{"compound": "V2Re", "space_group": "I4/mmm", "method": "r²SCAN", "CIE 1976 lightness": 79, "colour parameter a*": 0.00, "color parameter b*": 0.00, "CIELAB chroma": 0.00}
{"compound": "Mg5NiPt4", "space_group": "P4/mmm", "method": "r²SCAN", "CIE 1976 lightness": 82, "colour parameter a*": 2, "color parameter b*": 1, "CIELAB chroma": 2}